{"compound": "monoclinic Gd1 In3 S6", "space_group": "P21/m, #11", "method": "r2SCAN", "depth of the other spin channel's band edge below the valence band maximum [eV]": 0.04, "width of the fully spin-polarized energy window above the CBM [eV]": 0.02}